Calculated properties

At the optPBE-vdW level, a neutral Sr-on-Ca antisite (next to 4 Ba and 8 Ca) in Ba4Sr4Ca5 (P-1) (26-atom cell) shows a density of states within about 0.4 eV of the Fermi level of 1.600 states/eV per atom. According to GGA-PBEsol, an aluminum atom occupying a zinc lattice site (AlZn) in Zr₂CoZn (P4/mmm) (1 in 8) has a substitution energy of -0.24 eV. According to GGA-PBEsol, manganese gallium nitride (R3̄m) has a lattice constant a of 5.265 Å and a lattice constant c of 6.447 Å. At the GGA-PBEsol level, Co₄NiAg₃ (Cmmm) shows a density of 10.02 g/cm³, a mean distance to the nearest neighbour of 2.565 Å, a lattice constant a of 7.376 Å, a lattice constant b of 7.701 Å, a lattice constant c of 3.605 Å and a mean distance from Ni to its 12 nearest neighbours of 2.595 Å. According to MACE-MPA-0 (machine-learned potential), MgAuIn(110) surface (F4̄3m) (9.1 Å film) has a surface energy of 0.60 J/m². At the RPA@r2SCAN level, SiGeC₃ (Cm) shows a formation energy of 0.37 eV per atom. At the LDA level, IrSnS₄ (C2/m) shows a calculated band gap of 0.00 eV. According to r²SCAN, a neutral Au vacancy (site 2 of 3) in Zr4Au3In (P4/mmm) (32-atom cell) has a density of states within about 0.4 eV of the Fermi level of 0.948 states/eV per atom. At the rVV10 level, a cesium atom occupying a barium lattice site (CsBa) in barium disilicide (P6/mmm) (12.5% Cs) shows a density of states within about 0.4 eV of the Fermi level of 0.544 states/eV per atom. According to GGA-PBEsol, a gold atom occupying a ruthenium lattice site (AuRu) in Sc₄RuZnGa₂ (R3̄m) (1 in 4) has a density of states within about 0.4 eV of the Fermi level of 0.508 states/eV per atom. At the r²SCAN level, BiInSe₃(010) surface (Pnma) (6.1 Å film) shows a surface energy of 0.41 J/m². At the N12 level, a neutral copper-on-indium antisite (CuIn) in La₃Rh₂CuIn₃ (P31m) (27-atom cell, from the pure elements) (remark: doubtful: it includes the strain energy of another functional's geometry) shows a formation energy of 1.18 eV. According to HSE, a neutral gallium vacancy defect (VGa) (site 1 of 2) in InCu₃Ga₄O₈ (Pmm2) (32-atom cell) (remark: doubtful: a hybrid seldom loses a moment, so this one has probably kept a false state from its start) has a calculated widest gap near the Fermi level of 1.484 eV, a calculated gap between filled and empty levels of 0.000 eV, a net spin moment of the cell of 0.000 μB and a largest spin moment on one atom of 0.000 μB. According to AM05, HfTiGe4 (Amm2) (remark: doubtful: it includes the strain energy of another functional's geometry) has a formation energy of -0.51 eV per atom. At the r²SCAN level, a hafnium atom occupying a niobium lattice site (HfNb) (site 2 of 2) in Ta₂Nb₂TiC₅ (R3m) (1 in 8) shows a substitution energy of -0.83 eV. According to HSE, EuCdSn(101̄0) surface (P6₃mc) (12.7 Å film) has a net magnetic moment of 2.45 μB per atom.